According to r2SCAN+rVV10, MoCl5 on clean Si(100)-p(2×2) with buckled dimers (0.85 intact molecules per nm²) (remark: at best metastable, as a reacted form is lower in r2SCAN+rVV10) has a shortest adsorbate–surface Cl–Si distance of 2.22 Å and a largest Mo-Cl bond length change, adsorbed minus free molecule of 0.266 Å.

According to transition-state theory on RPBE with r2SCAN+rVV10's prefactor, a single Ru adatom on bare CoSi2(111), ending in a Si-Co-Si trilayer (remark: the same calculation in r2SCAN+rVV10 missed its lab check on barriers; functionals disagree on its spin) has a single-path hopping rate in the most favourable direction at 25 °C of 1.2e-23 s⁻¹, a single-path hopping rate in the most favourable direction at 100 °C of 1.8e-16 s⁻¹, a single-path hopping rate in the most favourable direction at 250 °C of 2.8e-08 s⁻¹ and a single-path hopping rate in the most favourable direction at 400 °C of 0.00099 s⁻¹.

According to r2SCAN with semicore states, an O atom (bonded to 2 Ga and 1 Zn at 1.82 to 1.97 Å) in non-crystalline In–Ga–Zn oxide with [In]:[Ga]:[Zn] = 1:2:1 (undefected host, quenched structure no. 4) (remark: such values missed their lab check; a learned potential made the glass) has a C_Q (e²qQ/h) of ¹⁷O of 5.25 MHz.

According to scalar-relativistic r2SCAN, an isolated pair of neutral Sn and W atoms (lowest electronic state found, classical scattering by the repulsive part of the potential, by centre-of-mass energy) (remark: not checked against measurements) has a momentum-transfer cross section at 100 eV of 5.59 Å², a momentum-transfer cross section at 300 eV of 3.60 Å², a momentum-transfer cross section at 1000 eV of 2.06 Å² and a momentum-transfer cross section at 3000 eV of 1.17 Å².

According to PBE0-D3(BJ)//ωB97X-D3(BJ), gaseous GeMe3(OSiH3) (name: trimethyl(siloxy)germane) (remark: not checked against measurements) has a vertical ionisation energy (VIE) of 9.60 eV and an IE_ad of 9.06 eV.

At the ωB97X-D3(BJ) level, gaseous HfH(vinyl)3 (name: hydridotrivinylhafnium) shows a ZPE of 3.524 eV.

According to RPBE + Boltzmann transport with electron-phonon scattering, Zr2Cd (I4/mmm) (remark: the same calculation in r2SCAN missed its lab check on Hall coefficients for a constant mean free path) has an ordinary Hall coefficient R0 at 295 K in a weak field parallel to a (negative for electron-like carriers) of 7.45 ×10⁻¹⁰ m³/C, a 295 K low-field ordinary Hall coefficient (B along c, electrons negative, holes positive) of 0.881 ×10⁻¹⁰ m³/C, a directional mean of the ordinary Hall coefficient for ωcτ ≪ 1 at 295 K (RH < 0 for electrons) of 5.26 ×10⁻¹⁰ m³/C and a Hall mobility μH limited by electron-phonon scattering (T = 295 K, from orientationally averaged quantities) of 14 cm2/V·s.

According to PBE0-D3(BJ), the gas-phase reaction Lu(OEt)3 → LuH(OEt)2 + MeCHO (remark: not checked against measurements; the saddle lies below the separated products) has a one-step enthalpy of the transition state relative to the reactants at 298 K of 134.9 kJ mol⁻¹ and an activation entropy ΔS‡ at T = 298 K and p = 1 bar for a single step of -22 J/(mol K).

According to PBE0-D3(BJ), gaseous Y(iBu)3 has a shortest Y-C distance, centre to ligand of 2.342 Å, a longest yttrium-carbon distance from centre to ligand of 2.353 Å, an IAO partial charge of the central Y atom of 1.16 e and a Q_Bader of the central Y of 1.95 e.

At the DFT-PBEsol level, wurtzite Al0.67Sc0.33N with Ga on 8.33% of the cation sites ((0001) film at -1% biaxial strain, one quasi-random Al28Sc16Ga4N48 cell, uniform polarization reversal through the layered hexagonal structure) (remark: not checked against measurements) shows an energy barrier to polarisation reversal, ΔEb of 272.9 meV per formula unit and a relative energy of the reversed state (initial state = 0, dopants not redistributed) of 1.7 meV per formula unit.

At the LAK on r2SCAN geometries level, a Zn atom (neighbours O at 1.89, 1.98 and 1.98 Å; nearest metal Ga at 2.75 Å; 1.84 Å from the defect) at an O vacancy (charge +1; the missing O was bonded to 1 In, 1 Ga and 2 Zn; nearest metals Zn at 1.8 Å, Ga at 1.9 Å, In at 2.2 Å, Zn at 2.4 Å and In at 3.4 Å) in non-crystalline In–Ga–Zn oxide with [In]:[Ga]:[Zn] = 1:1:2 (remark: not checked against measurements; a learned potential made the glass; it may ionize in a larger cell; the isotropic part lacks core polarization; this form is never the stable one in HSE06) shows an isotropic value of the ⁶⁷Zn hyperfine A tensor of 42.1 MHz, a zinc-67 principal hyperfine parameter A of smallest magnitude of 32.8 MHz, a principal ⁶⁷Zn HFCC (middle in magnitude) of 37.4 MHz and a largest-magnitude principal value of the ⁶⁷Zn hyperfine tensor of 56.0 MHz.

At the DFT-PBEsol level, As2 Ba1 Pd2 (P4/mmm) (cell and coordinates from the r²SCAN meta-GGA) shows a specific Sharvin conductance, (001) plane of 0.293 ×10¹⁵ S/m², a specific Sharvin conductance, (100) plane of 0.336 ×10¹⁵ S/m², a specific Sharvin conductance, (110) plane of 0.410 ×10¹⁵ S/m², a specific Sharvin conductance, (101) plane of 0.348 ×10¹⁵ S/m² and a specific Sharvin conductance, (111) plane of 0.385 ×10¹⁵ S/m².